{"compound": "the aqueous cleavage of the Si-N bond of Si(NH2)2(OH)-NHSiH3 (a cluster model of silicon nitride) by acid hydrolysis with H3O⁺", "system": "2 further explicit waters, etchant at 1 mol/L, associative path", "method": "ωB97M-V/SMD//B3LYP-D4", "remark": "this method missed its lab check; in ωB97M-V/SMD it lies below a neighboring minimum, so is no barrier from that side", "Gibbs energy ΔG of transition state 3 (silicon–oxygen bond formation) at 25 °C with respect to the reactants at infinite separation [kJ/mol]": -45.1}